* La2Pd2PBiO2 (P4mm), at 2.5 GPa: OFR2 average DOS within approximately ±0.2 eV of the Fermi level 0.476 states/eV per atom
* Zn₂PdNi₂Ca (P3̄m1): DFT-PBEsol average DOS within approximately ±0.2 eV of the Fermi level 0.432 states/eV per atom, shear modulus (VRH average) 39.81 GPa, E_Hill 103.7 GPa, elastic stiffness coefficient c11 196.2 GPa, elastic stiffness coefficient c12 93.66 GPa, elastic stiffness coefficient c13 51.09 GPa
* CsCl-type cobalt monosilicide: DFT (LDA) average DOS within approximately ±0.2 eV of the Fermi level 1.019 states/eV per atom, mean carrier speed at the Fermi energy 2.559 10⁵ m/s, spin polarisation in the vicinity of the Fermi level -25.87 %, largest local spin magnetic moment μ_spin 0.183 Bohr magnetons
* Mo₆B₃C (Amm2), -1.5% biaxial strain in the (001) plane: DFT-PBEsol average DOS within approximately ±0.2 eV of the Fermi level 0.506 states/eV per atom, energy relative to the unstrained structure 6.470 meV atom⁻¹, mean in-plane stress σ∥ (positive = tensile) -6.275 GPa
* HfY₂P₃ (I4/mmm): HISS average DOS within approximately ±0.2 eV of the Fermi level 0.208 states/eV per atom
* Ag₂B (P3̄m1): r2SCAN+SOC average DOS within approximately ±0.2 eV of the Fermi level 0.247 states/eV per atom
* Ta2Se (P4/nmm), +2.4% uniaxial strain along [100], other dimensions held: rVV10 average DOS within approximately ±0.2 eV of the Fermi level 0.663 states/eV per atom, energy relative to the unstrained structure 7.267 meV atom⁻¹, σ_uniaxial (tensile > 0) 4.877 GPa
* AgPdSc (I4mm): DFT-PBEsol average DOS within approximately ±0.2 eV of the Fermi level 0.599 states/eV per atom, mean carrier speed at the Fermi energy 4.275 10⁵ m/s, shear modulus (VRH average) 37.16 GPa, E_Hill 101.1 GPa, elastic stiffness coefficient c11 140.4 GPa, elastic stiffness coefficient c12 123.1 GPa
* IrLa₂Ba (R3m): vdW-DF-cx average DOS within approximately ±0.2 eV of the Fermi level 0.987 states/eV per atom, mean carrier speed at the Fermi energy 2.908 10⁵ m/s
* SnCuAsSe (R3m), on the lattice of CuGeAsSe: r2SCAN-L average DOS within approximately ±0.2 eV of the Fermi level 0.056 states/eV per atom
* Ti4CN3 (Cmmm): vdW-DF3-opt2 average DOS within approximately ±0.2 eV of the Fermi level 0.372 states/eV per atom
* Al₂ZnAgBa (Imm2): HSE12s+SOC average DOS within approximately ±0.2 eV of the Fermi level 0.563 states/eV per atom